Simulation summary

the gas-phase ion-pair formation e⁻ + InMeBr → InBr⁺ + CH3⁻ + e⁻ by CCSD(T)//ωB97X-D3(BJ) (remark: not checked against measurements) => 0 K thermochemical threshold energy 9.76 eV
gas-phase ion-pair dissociation e⁻ + CHFBr2 → CHFBr⁺ + Br⁻ + e⁻ by PBE0-D3(BJ)//ωB97X-D3(BJ) (remark: not checked against measurements) => 0 K thermochemical threshold energy 7.83 eV
gas-phase dissociative electron attachment e⁻ + AlCl(NMe2) → AlCl⁻ + NMe2 by PBE0-D3(BJ)//ωB97X-D3(BJ) (remark: not checked against measurements) => 0 K thermochemical threshold energy 1.65 eV
gas-phase ion-pair dissociation e⁻ + ReO3Cl → ReO3⁺ + Cl⁻ + e⁻ by r2SCAN-D4//ωB97X-D3(BJ) (remark: not checked against measurements) => 0 K thermochemical threshold energy 11.28 eV
dissociative attachment process e + NiOI → O⁻ + NiI in the gas phase by ωB97M-V//ωB97X-D3(BJ) (remark: not checked against measurements; unsure, as CCSD(T) disagrees) => 0 K thermochemical threshold energy 1.49 eV
gas-phase ion-pair formation e⁻ + RuCpMe(CO)2 → RuCpMe(CO)⁻ + CO⁺ + e⁻ by r2SCAN-D4//ωB97X-D3(BJ) (remark: not checked against measurements) => 0 K thermochemical threshold energy 14.80 eV
GaH2⁻ formation from gaseous GaH2(OH2) by electron-induced dipolar dissociation with loss of H2O⁺ by B2GP-PLYP-D3(BJ)//ωB97X-D3(BJ) (remark: not checked against measurements) => 0 K thermochemical threshold energy 11.77 eV
the gas-phase dissociative ionization e⁻ + Te(SiH3) → Te⁺ + SiH3 + 2 e⁻ by B2GP-PLYP-D3(BJ)//ωB97X-D3(BJ) (remark: not checked against measurements) => 0 K thermochemical threshold energy 11.53 eV
the gas-phase ion-pair formation e⁻ + RuCpEt(CO)2 → RuCpEt(CO)⁻ (rearranged) + CO⁺ + e⁻ by B2GP-PLYP-D3(BJ)//ωB97X-D3(BJ) (remark: not checked against measurements) => 0 K thermochemical threshold energy 15.02 eV
gas-phase DEA channel CH3CHF2 + e⁻ → CHF2CH2⁻ (as loosely bound fragments) + H, parent molecule: 1,1-difluoroethane by ωB97M-V//ωB97X-D3(BJ) (remark: not checked against measurements) => 0 K thermochemical threshold energy 2.55 eV
the gas-phase ion-pair formation e⁻ + CF3I → CF3⁺ + I⁻ + e⁻ by r2SCAN-D4//ωB97X-D3(BJ) (remark: not checked against measurements) => 0 K thermochemical threshold energy 8.30 eV
gas-phase dissociative electron attachment e⁻ + SiH(OEt)2 → Si(OEt)2 + H⁻ by r2SCAN-D4//ωB97X-D3(BJ) (remark: not checked against measurements) => 0 K thermochemical threshold energy 1.25 eV
gas-phase dissociative ionization e⁻ + CH2tBu → tBu + CH2⁺ + 2 e⁻, parent molecule: neopentyl radical by r2SCAN-D4//ωB97X-D3(BJ) (remark: not checked against measurements) => 0 K thermochemical threshold energy 14.32 eV
dissociative ionization of gaseous AuCl(N2) by electron impact to give AuCl + N2⁺ + 2 e⁻ by PBE0-D3(BJ)//ωB97X-D3(BJ) (remark: not checked against measurements) => 0 K thermochemical threshold energy 17.02 eV
dissociative attachment process e + ZrOCl2 → Cl⁻ + ZrOCl in the gas phase by B2GP-PLYP-D3(BJ)//ωB97X-D3(BJ) (remark: not checked against measurements) => 0 K thermochemical threshold energy 1.56 eV
gas-phase dissociative electron attachment e⁻ + GeH2(tBu) → GeH(tBu)⁻ + H by CCSD(T)//ωB97X-D3(BJ) (remark: not checked against measurements) => 0 K thermochemical threshold energy 1.44 eV
gas-phase electron-impact dissociative ionization e + Ta(SiH3)Cl4 → TaCl4⁺ + SiH3 + 2e by B2GP-PLYP-D3(BJ)//ωB97X-D3(BJ) (remark: not checked against measurements) => 0 K thermochemical threshold energy 9.07 eV
the gas-phase dissociative ionization e⁻ + ZrCl2Br2 → ZrCl2Br⁺ + Br + 2 e⁻ by B2GP-PLYP-D3(BJ)//ωB97X-D3(BJ) (remark: not checked against measurements) => 0 K thermochemical threshold energy 12.06 eV
the gas-phase dissociative ionization e⁻ + NbBr2 → NbBr⁺ + Br + 2 e⁻ by ωB97M-V//ωB97X-D3(BJ) (remark: not checked against measurements) => 0 K thermochemical threshold energy 11.36 eV
gas-phase dissociative ionization e⁻ + MoOCl(OiPr) → MoO(OiPr) + Cl⁺ + 2 e⁻ by ωB97M-V//ωB97X-D3(BJ) (remark: not checked against measurements) => 0 K thermochemical threshold energy 17.36 eV
gas-phase reaction e + IrH3 → IrH2 + H⁺ + 2e by B2GP-PLYP-D3(BJ)//ωB97X-D3(BJ) (remark: not checked against measurements) => 0 K thermochemical threshold energy 16.71 eV
the gas-phase dissociative electron attachment e⁻ + Hf(CF3)(OMe)3 → Hf(OMe)3 + CF3⁻ by ωB97M-V//ωB97X-D3(BJ) (remark: not checked against measurements) => 0 K thermochemical threshold energy 1.80 eV
gas-phase dissociative electron attachment e⁻ + Mo(NtBu)2Br → Mo(NtBu)Br + NtBu⁻ by B2GP-PLYP-D3(BJ)//ωB97X-D3(BJ) (remark: not checked against measurements; spin-contaminated) => 0 K thermochemical threshold energy 4.66 eV
gas-phase ion-pair dissociation e⁻ + CH2CHO → C2H3⁺ + O⁻ + e⁻, parent molecule: vinoxy radical by B2GP-PLYP-D3(BJ)//ωB97X-D3(BJ) (remark: not checked against measurements) => 0 K thermochemical threshold energy 12.57 eV
the gas-phase ion-pair formation e⁻ + AlH2(nPr) → AlH2⁻ + nPr⁺ (rearranged) + e⁻ by ωB97M-V//ωB97X-D3(BJ) (remark: not checked against measurements) => 0 K thermochemical threshold energy 9.33 eV
gas-phase dissociative electron attachment e⁻ + InHMe → InH + CH3⁻ by ωB97M-V//ωB97X-D3(BJ) (remark: not checked against measurements) => 0 K thermochemical threshold energy 1.10 eV
dissociative attachment process e + VO(NH2) → O + V(NH2)⁻ in the gas phase by PBE0-D3(BJ)//ωB97X-D3(BJ) (remark: not checked against measurements) => 0 K thermochemical threshold energy 5.53 eV
the gas-phase ion-pair formation e⁻ + CrOCl3 → CrCl3⁺ + O⁻ + e⁻ by r2SCAN-D4//ωB97X-D3(BJ) (remark: not checked against measurements) => 0 K thermochemical threshold energy 12.96 eV
the gas-phase ion-pair formation e⁻ + Rh(dmae)2 → Rh(dmae)⁻ + dmae⁺ (rearranged) + e⁻, dmae: 2-dimethylaminoethoxo by r2SCAN-D4//ωB97X-D3(BJ) (remark: not checked against measurements; a ground state's spin is unsure) => 0 K thermochemical threshold energy 9.44 eV
H-atom loss on electron ionization of gaseous HCNH (products: HCN⁺ + H + 2 e⁻), parent molecule: iminomethyl radical by B2GP-PLYP-D3(BJ)//ωB97X-D3(BJ) (remark: not checked against measurements) => 0 K thermochemical threshold energy 14.23 eV
the gas-phase dissociative ionization e⁻ + IrH(PF3) → Ir(PF3) + H⁺ + 2 e⁻ by PBE0-D3(BJ)//ωB97X-D3(BJ) (remark: not checked against measurements; includes a large, rough spin-orbit shift) => 0 K thermochemical threshold energy 16.33 eV
dissociative attachment process e + SnH(CF3) → H + Sn(CF3)⁻ in the gas phase by ωB97M-V//ωB97X-D3(BJ) (remark: not checked against measurements) => 0 K thermochemical threshold energy 0.96 eV